1. LaCu2 (P6/mmm): DFT (PBEsol) D(E) averaged from about 0.2 eV below to about 0.2 eV above EF 0.597 states/eV per atom, Fermi velocity averaged over the Fermi surface 5.509 10⁵ m/s, direction-averaged ωp 5.269 eV, ab-plane unscreened plasma frequency 5.678 eV, unscreened plasma frequency along c 4.338 eV, ρ0λ averaged over transport directions 11.00 10⁻¹⁶ Ω m²
2. vacancy-ordered double perovskite Cs2WCl6: r2SCAN meta-GGA D(E) averaged from about 0.2 eV below to about 0.2 eV above EF 1.405 states/eV per atom